Calculated properties

Q: What does r²SCAN+rVV10 give for a surface O atom (bonded to H, and to F of the adsorbate; accepting an H bond from O, donating an H bond to O; 1.0 Å above the adsorbate-free surface's top heavy atom) beside reacted F2 (split into F (on Si) and FHO (with OH from the slab, with no bond to the surface)) on (101) surface of α-cristobalite SiO2 with a single-silanol density of 4.9 nm⁻² (coverage 0.61 per nm²) (remark: other products may be lower)?
A: The bond distance R(O–H) is 0.99 angstrom, the distance from surface O to the bonded F atom of the adsorbate is 1.43 angstrom, the H···A hydrogen-bond length (accepted from O) is 1.88 angstrom and the H···O distance of the donated hydrogen bond is 1.76 angstrom.